Computed values

Crystal  Space group  Case  Theory  Result
RuZn2Zr3  I4/mmm, #139  ordered, space group I4/mmm, 67% unlike pairs  r2SCAN  density 7.746 g/cm³; mean distance to the nearest neighbour 2.857 Å; lattice constant a 4.685 Å; lattice constant c 19.75 Å
NiSi3Zr  Cmmm, #65  P = 3 GPa  MACE-MPA-0 (machine-learned potential)  volume 15.0 Å³/atom
Hf3ZrS8  R-3m  +3.6% uniaxial strain along [1-100]  SevenNet-l3i5+D3(BJ) (machine-learned potential)  energy relative to the unstrained cell 9.953 meV/atom; uniaxial stress, positive in tension 4.009 GPa
CdHg2MgSe4  P-1, #2  biaxially strained by +2.4% in the (010) plane, cell otherwise fixed  PBEsol  hole mass (harmonic mean over directions) 0.787 m_e; energy relative to the unstrained cell 4.584 meV/atom; mean in-plane stress, positive in tension 1.224 GPa
NiPt3Te4  Fmmm, #69  biaxially strained by +3% in the (001) plane  r2SCAN  lattice constant a 7.988 Å; lattice constant b 8.147 Å; lattice constant c 13.13 Å; density 8.976 g/cm³; mean distance to the nearest neighbour 2.565 Å; shortest distance from Ni to its first shell of neighbours 2.530 Å
Cr3Ge2Mn3  R32, #155  -  MACE-MPA-0 (machine-learned potential)  bulk modulus 124 GPa
BiGeLiTe3  P3m1, #156  -  GAM  elastic constant C44 -7.69 GPa
Nb3MoAl4  Amm2  -  SevenNet-0 (machine-learned potential)  energy relative to the I4mm order 2.332 meV/atom